Simulation summary

formula	symmetry	system	theory	remark	result
PbCd4Se5	Imm2	-	TM	-	harmonic mean of the directional hole effective masses 2.361 mₑ
CsAlCl2Br2	R3m	-	PBEsol	-	harmonic mean of the directional hole effective masses 1.062 mₑ
CsInTe2	Ama2	-	TASK	-	harmonic mean of the directional hole effective masses 0.754 mₑ
ferroelectric LiTaO3	R3c	-	PBEsol	doubtful	harmonic mean of the directional hole effective masses 1.878 mₑ
TiSi2O6	C2	+5.4% shear strain between [001] and [010]	rSCAN	doubtful	harmonic mean of the directional hole effective masses 2.281 mₑ
Cs2TaOBr5	I4mm	on the lattice of Cs2TaOCl5	TASK	-	harmonic mean of the directional hole effective masses 1.262 mₑ
MgNbVO6	Cm	-	PBEsol	doubtful	harmonic mean of the directional hole effective masses 2.054 mₑ
paraelectric LiNbO3	-	-	PBEsol	-	harmonic mean of the directional hole effective masses 1.761 mₑ
ordered Ge1.5Si1.5N4	R3	-1.5% uniaxial strain along [0001]	PBEsol	-	harmonic mean of the directional hole effective masses 1.363 mₑ; strain-induced change in total energy 3.436 meV per atom; axial stress under uniaxial loading (tensile positive) -6.428 GPa
CuMnO2	P-1	-1% biaxial strain in the (001) plane	PBEsol	doubtful	harmonic mean of the directional hole effective masses 2.172 mₑ
CaK2Se2	P-3m1	+0.8% biaxial strain in the (10-10) plane	MS0	doubtful	harmonic mean of the directional hole effective masses 2.614 mₑ
ordered Hf0.25Ti0.75O2	Cm	-2% biaxial strain in the (001) plane	PBEsol	-	harmonic mean of the directional hole effective masses 2.208 mₑ; strain-induced change in total energy 8.274 meV per atom; avg. in-plane stress (+ = tension) -5.160 GPa